First-principles data

PET-OMat-S (machine-learned potential) predicts that Co₇Rh₂Ru₃ [P3m1] has a bulk modulus B_0 of 189 GPa.
PET-OMat-S (machine-learned potential) gives Au₃CuHf₄Ge₈ [I4̄2m] a bulk modulus B_0 of 110 GPa.
PET-OMat-S (machine-learned potential) gives Sn₃In₃Ni₄ [P3m1] a bulk modulus B_0 of 87 GPa.
MACE-MPA-0 (machine-learned potential) gives AuK₄RbAs₂ [R3̄m] a bulk modulus B_0 of 17 GPa.
PET-MAD-S 1.6 (machine-learned potential) predicts that HgCu₂GeSe₂Te₂ [C2] has a bulk modulus B_0 of 53 GPa.
PET-MAD-S 1.6 (machine-learned potential) predicts that MgAuF5 [P-1] has a bulk modulus B_0 of 42 GPa.
MACE-MPA-0 (machine-learned potential) predicts that GaPdV₆ [Pm3̄] has a bulk modulus B_0 of 137 GPa.
MACE-MPA-0 (machine-learned potential) gives Pb₂RuLiO₆ [R3] (remark: doubtful: it relaxed to a cell whose proportions differ from the given one's by over 8%) a bulk modulus B_0 of 38 GPa.